Simulation summary

When the reaction Ir(EtCp)(cod)* → Ir(cyclo[CCH2CH2CHCHCH2CH2CH])(EtCp)* + H* on Ir(111) precovered with 5.6 CO per nm² (1.61 nm² cell, cod: 1,5-cyclooctadiene) is calculated with harmonic transition-state theory on RPBE//rev-vdW-DF2 (remark: the barrier may be too high, as the path starts above the reactants' lowest state; any barrier to entering the layer is left out; may be too fast, as any rise to the separated fragments isn't counted), the log₁₀ of the reaction probability per gas-surface collision at 300 °C, without blocking by the layer is -29.9.
When *HCOOH → *HCOO + *H on N(CH3)2*-precovered Mo(321), 3.6 N(CH3)2* nm⁻² (1.11 nm² cell) is calculated with harmonic transition-state theory on r²SCAN+rVV10//rev-vdW-DF2 (remark: the same calculation in rev-vdW-DF2 missed its lab check on clean surfaces' barriers; any barrier to entering the layer is left out), the log₁₀ of the reaction probability per gas-surface collision at 300 °C, without blocking by the layer is 0.0.
We ran harmonic transition-state theory on optB88-vdW//rev-vdW-DF2 on the SiH3Cl* → SiH2Cl* + H* step on IrSi(011) with Si termination, axes b < a < c, and 5.1 F per nm² preadsorbed (1.57 nm² cell) (remark: the same calculation in rev-vdW-DF2 missed its lab check on clean surfaces' barriers; any barrier to entering the layer is left out) and found that its log₁₀ of the reaction probability per gas-surface collision at 300 °C, without blocking by the layer is -0.1.
We ran harmonic transition-state theory on optB88-vdW//rev-vdW-DF2 on HCOOH* decomposition to CHOH* + O* over Rh(111) in the presence of coadsorbed ethylcyclopentadienyl (EtCp) at 1.9 nm⁻² (1.57 nm² cell) (remark: the same calculation in rev-vdW-DF2 missed its lab check on clean surfaces' barriers; any barrier to entering the layer is left out) and found that its log₁₀ of the reaction probability per gas-surface collision at 300 °C, without blocking by the layer is -5.9.
When the reaction Al(C2H5)2(EtCp)* → Al(C2H5)(EtCp)* + C2H5* on Al-terminated NiAl(100) is calculated with harmonic transition-state theory on optB88-vdW//rev-vdW-DF2 (remark: the same calculation in rev-vdW-DF2 missed its lab check on barriers), the base-10 logarithm of the reactive sticking coefficient at 300 °C is 0.0.
We ran harmonic transition-state theory on r²SCAN+rVV10//rev-vdW-DF2 on the reaction Co(acac)2* → Co(CH3C(O)CHC(CH2)O)(acac)* + H* on Co/Si-terminated CoSi(100) precovered with 14.1 Si per nm² (1.56 nm² cell, acac: acetylacetonate) (remark: the same calculation in rev-vdW-DF2 missed its lab check on clean surfaces' barriers; the surface itself rearranges; the slab's lower magnetic state isn't used; may be too fast, as any rise to the separated fragments isn't counted; may be bound too weakly, as this method favours another spin) and found that its base-10 logarithm of the reactive sticking coefficient at 300 °C is -0.1.
When HCOOH(ads) → HCOO(ads) + H(ads) on Ru(0001) with 1.3 nm⁻² of preadsorbed 2,4-dimethylpentadienyl (1.59 nm² cell, dmpd: 2,4-dimethylpentadienyl) is calculated with harmonic transition-state theory on r²SCAN+rVV10//rev-vdW-DF2 (remark: the same calculation in rev-vdW-DF2 missed its lab check on clean surfaces' barriers; any barrier to entering the layer is left out), the log₁₀ of the reaction probability per gas-surface collision at 300 °C, without blocking by the layer is 0.0.
We ran harmonic transition-state theory on rev-vdW-DF2 on the reaction SiH2Cl2* → SiHCl2* + H* on Ni/Si-terminated NiSi(111) precovered with 8.6 CO per nm² (1.16 nm² cell) (remark: this method missed its lab check on clean surfaces' barriers; the barrier may be too high, as the path starts above the reactants' lowest state) and found that its log₁₀ of the reaction probability per gas-surface collision at 300 °C, without blocking by the layer is -13.1.
We ran harmonic transition-state theory on optB88-vdW//rev-vdW-DF2 on the reaction WOF4* → WOF3* + F* on Si-terminated tetragonal WSi2(112) precovered with 14.5 Si per nm² (1.24 nm² cell) (remark: the same calculation in rev-vdW-DF2 missed its lab check on clean surfaces' barriers; the search may have missed a lower arrangement of the layer; may be too fast, as any rise to the separated fragments isn't counted) and found that its base-10 logarithm of the reactive sticking coefficient at 300 °C is -0.2.
We ran harmonic transition-state theory on r²SCAN+rVV10//rev-vdW-DF2 on the surface reaction Si3H8_ad → SiH3SiHSiH3_ad + H_ad on Si-terminated MoSi2(112) (tetragonal phase) in the presence of 6.5 coadsorbed Br per nm² (1.24 nm² cell) (remark: the same calculation in rev-vdW-DF2 missed its lab check on clean surfaces' barriers; the layer has a lower arrangement that the search missed; the surface itself rearranges; the layer rearranges into a higher form than its reference, and a lower one may exist) and found that its log₁₀ of the reaction probability per gas-surface collision at 300 °C, without blocking by the layer is -11.5.
We ran harmonic transition-state theory on optB88-vdW//rev-vdW-DF2 on the reaction AlH3(N(CH3)3)* → AlH3* + N(CH3)3* on Al/Sc-terminated Al3Sc(111) precovered with 6.9 Cl per nm² (1.16 nm² cell) (remark: the same calculation in rev-vdW-DF2 missed its lab check on clean surfaces' barriers; only an estimate, as no saddle converged; may be too fast, as any rise to the separated fragments isn't counted) and found that its log₁₀ of the reaction probability per gas-surface collision at 300 °C, without blocking by the layer is -0.1.
We ran harmonic transition-state theory on RPBE//rev-vdW-DF2 on the reaction Co(Me-amd)2* → Co(Me-amd)* + Me-amd* on Si-terminated CoSi2(111) precovered with 8.1 H per nm² (1.49 nm² cell, Me-amd: N,N'-dimethylacetamidinate) (remark: the layer has a lower arrangement that the search missed; the saddle has no imaginary mode on a rigid slab; may be too fast, as any rise to the separated fragments isn't counted) and found that its log₁₀ of the reaction probability per gas-surface collision at 300 °C, without blocking by the layer is -1.5.